We ran r2SCAN+rVV10 on an Al atom (in AlBr; bonded to Br, and to 3 O of the surface) of the adsorbed product of the step O-H* + O-AlBr2* → (O)2AlBr* + HBr (earlier: AlBr3 monomer binds at O-H and loses Br as HBr) on surface-hydroxylated (0001) α-Al<sub>2</sub>O<sub>3</sub> (areal density of bridging OH = 15.3 nm⁻²) (surface coverage 0.73 nm⁻²) (remark: the product may have lower forms) and found that its bond length d(Al-Br) is 2.30 angstrom, its shortest Al–O bond length to the surface is 1.72 angstrom, its d<sub>max</sub>(Al–O) to the surface is 1.84 angstrom and its perpendicular height above the outermost heavy atom of the adsorbate-free substrate is 0.6 angstrom.